## NiCoFe [P3m1, #156], (11-20) facet, 3.7 Å film
r2SCAN results
remark: doubtful: it includes the strain energy of another functional's geometry
surface formation energy: 2.4 J/m²

## Ge [P63/mmc, #194], (0001) facet, 7.4 Å film
r2SCAN+SOC results
remark: doubtful: it includes the strain energy of another functional's geometry
surface formation energy: 0.3 J/m²
measured: Ge (Fd-3m): surface energy 1.06 J/m² ({111} implied)

## Ga2InScO6 [P-3m1, #164], (10-10) facet, 5.7 Å film
SevenNet-0 (machine-learned potential) results
surface formation energy: 0.7 J/m²

## thortveitite-type In2Ge2O7 [C2/m], (110) surface, 10.6 Å film
PET-OMAD-S (machine-learned potential) results
surface formation energy: 0.9 J/m²

## PtCuAl4 [I422], (100) surface, 9.2 Å film
PBE results
surface formation energy: 1.3 J/m²

## CuPt-ordered InGaSb2 [R3m], (11-20) surface, 8.9 Å film
LDA results
remark: doubtful: it includes the strain energy of another functional's geometry
surface formation energy: 0.5 J/m²

## ZnSiO3 [C2/m, #12], (100) facet, 5.9 Å film
LDA results
surface formation energy: 1.0 J/m²

## In2Ba3O6 [I4/mmm, #139], (101) facet, 8.2 Å film
rev-vdW-DF2 results
remark: doubtful: it includes the strain energy of another functional's geometry
surface formation energy: 0.8 J/m²